DFT results

When Pb3MgSe2Te2 (Cmm2) (same cell size and shape as MgHg3Se2Te2) is calculated with PBEsol, the density of states within about 0.2 eV of the Fermi level is 0.404 states/eV per atom.
When Cu2Co7Y3 (R-3m) is calculated with HSE06, the calculated band gap is 0.00 eV.
When CdAg2AuSc4 (R-3m) is calculated with PBEsol, the elastic constant C33 is 168.7 GPa, the elastic constant C44 is 29.69 GPa, the Poisson's ratio (Hill average) is 0.331, the longitudinal speed of sound in a polycrystal is 4.340 km/s, the transverse speed of sound in a polycrystal is 2.181 km/s and the elastic Debye temperature is 269.8 K.
When CdSnZn2Te4 (I-4) is calculated with PBEsol, the formation energy is -0.23 eV per atom.